First-principles data

Within transition-state theory on rev-vdW-DF2//r2SCAN+rVV10, the reaction O-H* + Ru(tmm)(CO)3 → O-Ru(CO)3(tmm·H)* (Ru(tmm)(CO)3 = tricarbonyl(trimethylenemethane)ruthenium) at a full inhibitor layer of 3-hexyne (bound by hexyne + H* → C6H11*; 3.1 per nm²) on TiN(111) capped by 1 ML O in the next-layer N positions, with one in three O bearing H (1.62 nm² slab cell, gas phase at 10 Pa) (remark: not checked against measurements; a structure isn't fully relaxed; from a constrained structure, not a true saddle; other bonds change too; the final products' energy is unknown; with estimated vibrations) is found to have a lg(r<sub>net</sub> / s⁻¹) per site, competing pathways excluded, T = 150 °C of -38.6, a lg(r<sub>net</sub> / s⁻¹) per site, competing pathways excluded, T = 250 °C of -31.3 and a lg(r<sub>net</sub> / s⁻¹) per site, competing pathways excluded, T = 350 °C of -26.3.
The reaction [C6H6N]* + ZrCl4 → Cl* + [C6H6N]ZrCl3 at a full inhibitor layer of aniline (bound by aniline + OH* → C6H6N* + H2O; 4.2 per nm²) on amorphous HfO<sub>2</sub> with 6.7 OH/nm² (1.19 nm² slab cell, gas phase at 10 Pa) was studied in transition-state theory on ωB97M-V//r2SCAN+rVV10 (remark: not checked against measurements; one patch of a glass that a learned potential made; with estimated vibrations), where its lg(r<sub>net</sub> / s⁻¹) per site, competing pathways excluded, T = 150 °C equals -7.6, its lg(r<sub>net</sub> / s⁻¹) per site, competing pathways excluded, T = 250 °C equals -6.4 and its lg(r<sub>net</sub> / s⁻¹) per site, competing pathways excluded, T = 350 °C equals -5.5.
Within transition-state theory on HSE06-D3(BJ)//r2SCAN+rVV10, the reaction Mo(PhEt)2 → C16H19Mo* + H* (by C-H scission; Mo(PhEt)2 = bis(ethylbenzene)molybdenum) on amorphous WO<sub>3</sub> slab with a surface OH density of 4.1 per nm², modeling the native oxide on tungsten (1.46 nm² slab cell, gas phase at 10 Pa) (remark: r2SCAN+rVV10 missed its lab check on sticking probabilities; a by-product's leaving isn't counted; a lower path may exist; a structure isn't fully relaxed; an electron probably moves on adsorption; an upper limit; its electronic state is in doubt; one patch of a glass that a learned potential made; the adsorbed molecule is an ion; with estimated vibrations) is found to have a lg(r<sub>net</sub> / s⁻¹) per site, competing pathways excluded, T = 150 °C of -35.0, a lg(r<sub>net</sub> / s⁻¹) per site, competing pathways excluded, T = 250 °C of -27.2, a lg(r<sub>net</sub> / s⁻¹) per site, competing pathways excluded, T = 350 °C of -23.3 and a lg(r<sub>net</sub> / s⁻¹) per site, competing pathways excluded, T = 450 °C of -20.5.
The reaction HfCp(OMe)3 → Hf(C5H5)(OMe)2* + OMe* (HfCp(OMe)3 = (cyclopentadienyl)trimethoxohafnium) at a full inhibitor layer of butanethiol (bound by BuSH → C4H9S* + ½ H2; 6.1 per nm²), less one molecule per cell, on clean copper (111) surface (1.48 nm² slab cell, gas phase at 10 Pa) was studied in transition-state theory on rev-vdW-DF2//r2SCAN+rVV10 (remark: not checked against measurements; a product has no bond to the surface, and might desorb; includes a rearrangement of the surface; the inhibitors move aside, over an unknown barrier; the product can fall back, so it assumes a further step that takes 1 s; with estimated vibrations), where its lg(r<sub>net</sub> / s⁻¹) per site, competing pathways excluded, T = 150 °C equals -33.4, its lg(r<sub>net</sub> / s⁻¹) per site, competing pathways excluded, T = 250 °C equals -29.2 and its lg(r<sub>net</sub> / s⁻¹) per site, competing pathways excluded, T = 350 °C equals -27.1.